Simulation summary

Q: What does r2SCAN+rVV10 give for (NH4)2C4O4 [C2/m]?
A: The hole eff. mass (a direction) is 4.2 m_e, the hole eff. mass (b direction) is 29 m_e and the hole effective mass perpendicular to the ab plane is 47 m_e.

Task: estimate the r2SCAN+rVV10 result for Cs3CaSn2Br9 [P-3m1].
Answer: effective hole mass parallel to the ab plane 0.65 m_e and hole mass parallel to the c-axis 0.44 m_e

Task: estimate the r2SCAN+U+rVV10 result for C2H7MnO8P [P21/c].
Answer: mh* along [101] 7.7 m_e

Task: estimate the DFT-HSE06 result for Ba10Cu5O17 [P-1].
Answer: hole effective mass 1.7 m_e, smallest eigenvalue of the hole effective mass tensor 0.63 m_e, largest principal hole effective mass 16 m_e, hole DOS effective mass 2.7 m_e and effective density of states for holes at T = 300 K 1.1e+20 cm^-3

Q: What does DFT-r2SCAN give for Zn2SnTa2O8 [C2/c]?
A: The hole effective mass mh* at 16° from [001] is 3.0 m_e, the hole effective mass at 16 degrees from the direction perpendicular to the bc plane is 6.8 m_e and the hole eff. mass (b direction) is 14 m_e.

Task: estimate the DFT-r2SCAN result for NaCaCuF6 [P-31c].
Answer: hole mass parallel to the c-axis 21 m_e

Q: What does r2SCAN+rVV10 give for RbPdScCl6 [P312]?
A: The effective hole mass parallel to the ab plane is 9.4 m_e and the hole mass parallel to the c-axis is 27 m_e.

Task: estimate the r2SCAN+U result for YFeSbO6 [P312].
Answer: effective hole mass parallel to the ab plane 2.8 m_e and hole mass parallel to the c-axis 3.5 m_e

Task: estimate the DFT-r2SCAN result for V2WO8 [Cm].
Answer: hole mass parallel to the c-axis 1.2 m_e, hole eff. mass (b direction) 3.0 m_e and hole eff. mass (a direction) 13 m_e

Q: What does r2SCAN+rVV10 give for RbLiPbSe2 [C2/m]?
A: The hole eff. mass (b direction) is 1.3 m_e, the hole mass 5° off the a-axis is 1.6 m_e and the valence-band hole effective mass at an angle of 5° to the reciprocal axis c* is 12 m_e.

Task: estimate the r2SCAN+rVV10 result for C14H12Cl3N5Os [C2/c].
Answer: effective mass of holes in a direction inclined at 21° to [10−1] 6.0 m_e, effective mass of holes in a direction inclined at 4° to [101] 11 m_e and hole eff. mass (b direction) 13 m_e

Q: What does DFT-r2SCAN give for Rb2NaAsO4 [P21/m]?
A: The hole eff. mass (b direction) is 2.1 m_e and the effective mass of holes in a direction inclined at 4° to [101] is 10 m_e.

Q: What does DFT-r2SCAN give for Ba3Ca3Mo2N8 [P212121]?
A: The hole eff. mass (a direction) is 4.9 m_e, the hole mass parallel to the c-axis is 7.7 m_e and the hole eff. mass (b direction) is 14 m_e.

Q: What does DFT-r2SCAN give for TlHg3F7 [C2/m]?
A: The hole effective mass mh* at 2° from [001] is 1.7 m_e, the hole effective mass at 2 degrees from the direction perpendicular to the bc plane is 3.4 m_e and the hole eff. mass (b direction) is 6.0 m_e.

Task: estimate the r2SCAN+rVV10 result for Bi2IrS4Br [C2/m].
Answer: effective mass of holes in a direction inclined at 3° to [101] 0.31 m_e, hole eff. mass (b direction) 0.51 m_e and effective mass of holes in a direction inclined at 10° to [10−1] 1.3 m_e

Task: estimate the r2SCAN+rVV10 result for Rb3LaSc2Se6 [C2/m].
Answer: hole eff. mass (a direction) 0.54 m_e, hole eff. mass (b direction) 0.59 m_e and hole effective mass perpendicular to the ab plane 4.2 m_e

Q: What does DFT-r2SCAN give for Ce2O2Se [P-3m1]?
A: The effective hole mass parallel to the ab plane is 26 m_e.

Task: estimate the r2SCAN+U result for KNaMn2F6 [Cm].
Answer: hole effective mass at 12 degrees from the direction perpendicular to the bc plane 8.7 m_e, hole effective mass mh* at 12° from [001] 20 m_e and hole eff. mass (b direction) 29 m_e

Q: What does r2SCAN+rVV10 give for PrH2Br [R-3m]?
A: The effective hole mass parallel to the ab plane is 0.20 m_e.

Task: estimate the DFT-r2SCAN result for CeThTiN4 [Cmcm].
Answer: hole eff. mass (a direction) 0.22 m_e, hole mass parallel to the c-axis 0.36 m_e and hole eff. mass (b direction) 2.1 m_e

Q: What does r2SCAN+rVV10 give for RbKMg2P2 [P4mm]?
A: The effective hole mass parallel to the ab plane is 0.65 m_e and the hole mass parallel to the c-axis is 6.6 m_e.

Task: estimate the DFT-r2SCAN result for FrLuF4 [C2/c].
Answer: hole mass 2° off the a-axis 9.5 m_e and valence-band hole effective mass at an angle of 2° to the reciprocal axis c* 43 m_e

Q: What does DFT-r2SCAN give for Eu4CmO(BO3)3 [Cm]?
A: The hole mass parallel to the c-axis is 40 m_e.

Q: What does r2SCAN+rVV10 give for K3PrTb2Se6 [C2/m]?
A: The hole eff. mass (a direction) is 0.52 m_e, the hole eff. mass (b direction) is 0.52 m_e and the hole effective mass perpendicular to the ab plane is 2.8 m_e.